First-principles data

Formula & Space group & System & Functional & EA [eV] \\
\hline
(010)-oriented ordered Sc$_{0.8}$Ga$_{0.2}$N surface & Immm, No. 71 & 8.9 Å thick film & DFT-LDA & 3.5 \\
ordered Cd$_{0.5}$Zn$_{0.5}$S & - & slab cut parallel to the (110) plane, ~10 Å slab cut parallel to {21-30} of the hexagonal parent structure, with O occupying the outermost S sites & GGA-PBEsol & 4.2 \\
RbAlSbH & R3m & (11-20) surface, 4.4 Å film & GGA-PBEsol & 2.0 \\
(11$\bar{2}$0)-oriented MgBeZnTe$_{3}$ surface & P3m1, No. 156 & 8.5 Å thick film & r²SCAN & 3.0 \\
(100)-oriented cotunnite PbCl$_{2}$ surface & - & 7.7 Å thick film & HSE & 2.8 \\
(10$\bar{1}$0)-oriented PdF$_{3}$ surface & P321, No. 150 & 6.3 Å thick film & HSE & 8.3 \\
ZrF$_{4}$ & Ccce, No. 68 & two-dimensional (2D) nanosheet, N = 3 layers & rVV10 & 4.5 \\
(11$\bar{2}$0)-oriented RbMgSbBr$_{6}$ surface & P312, No. 149 & 14.1 Å thick film & HSEsol & 3.6 \\
(100)-oriented CsCdInP$_{2}$ surface & C2/m, No. 12 & 13.7 Å thick film & rev-vdW-DF2 & 3.1 \\
LaBS3 & P21/m & (100) surface, 5.0 Å film & DFT-LDA & 4.1 \\
AgAuCl$_{4}$ & - & neutral chlorine monovacancy (1-fold site) in a sheet, 36 atoms/cell & r2SCAN+D3(BJ)-ATM & 6.1 \\
Ta2SnO6 & C2/m & (110) surface, 10.6 Å film & GGA-PBEsol & 4.5 \\
(100)-oriented BaAl$_{2}$Te$_{4}$ surface & P4/nbm, No. 125 & 4.2 Å thick film & BLYP+D3 & 2.5 \\
BeHgZnTe3 & Imm2 & (010) surface, 6.4 Å film & GGA-PBEsol & 4.0 \\
Cd2Zn3S5 & Cm & (010) surface, 5.8 Å film & r²SCAN & 3.6 \\
(100)-oriented BaLaNO surface & Pca2$_{1}$, No. 29 & 3.7 Å thick film & optB88-vdW & 0.5 \\